Computed values

[optB88-vdW] Ag₂TeI₄ (space group I4/m) (remark: doubtful: it includes the strain energy of another functional's geometry): enthalpy of formation = -0.40 eV per atom
[HSE06] Sc₄RuZnGa₂ (space group R3̄m) (remark: doubtful: it includes the strain energy of another functional's geometry): enthalpy of formation = -0.67 eV per atom